AlSb (F-43m) with Mg on 6.25% of the Al sites (1.1×10²¹ cm⁻³), periodic array of neutral dopants, at the undoped r2SCAN+rVV10 lattice, site symmetry -43m; r²SCAN (remark: not checked against measurements); average distance from Mg to its nearest neighbors: 2.749 Å; magnitude of the Mg off-centring from the lattice site: 0.00 Å; mean undoped-host bond length at the substitution site: 2.667 Å